{"compound": "SiO₂–B₂O₃–P₂O₅ glass (63 mol% SiO₂, 20.5 mol% B₂O₃, 16.4 mol% P₂O₅)", "method": "r2SCAN with HSE06's shift", "remark": "a learned potential made the glass", "computed optical gap E_opt from Tauc extrapolation [eV]": 7.77, "refractive index at a wavelength of 633 nm": 1.483}
{"compound": "HfO₂-Al₂O₃ glass (molar ratio 87.6:12.4)", "method": "r2SCAN with HSE06's shift", "remark": "a learned potential made the glass", "computed optical gap E_opt from Tauc extrapolation [eV]": 5.49, "refractive index at a wavelength of 633 nm": 2.030}